Calculated properties

Hf₃ZrSi₄S₄ (I4mm) (ε_biax = -1.6% in the (100) plane) was studied in GGA-PBE, where its lattice parameter c equals 15.98 Å, its ρ_calc equals 7.284 g cm⁻³, its average nearest-neighbor distance ⟨dNN⟩ equals 2.561 Å, its shortest S–neighbor distance in the first coordination shell equals 2.610 Å, its longest center-to-vertex distance in the S coordination polyhedron equals 3.163 Å and its lattice strain perpendicular to the (100) planes equals 0.865 %.
Within GGA-PBEsol, Au₂ZnGeS₄ (I4̄2m) (P = 6 GPa) (remark: doubtful) is found to have a lattice parameter c of 11.54 Å.
Within r²SCAN, TaNbCN (P4/mmm) (ε_biax = -1.2% in the (100) plane) is found to have a lattice parameter c of 4.404 Å, a ρ_calc of 11.55 g cm⁻³, an average nearest-neighbor distance ⟨dNN⟩ of 2.202 Å, a shortest N–neighbor distance in the first coordination shell of 2.202 Å, a longest center-to-vertex distance in the N coordination polyhedron of 2.213 Å and a lattice strain perpendicular to the (100) planes of 0.960 %.
HgZn3S4 (P3m1) (+1% biaxial strain in the (10-10) plane) was studied in GGA-PBEsol, where its lattice parameter c equals 12.96 Å, its ρ_calc equals 5.217 g cm⁻³, its average nearest-neighbor distance ⟨dNN⟩ equals 2.354 Å, its shortest Hg–neighbor distance in the first coordination shell equals 2.510 Å, its longest center-to-vertex distance in the Hg coordination polyhedron equals 2.518 Å and its lattice strain perpendicular to the (101̄0) planes equals -0.947 %.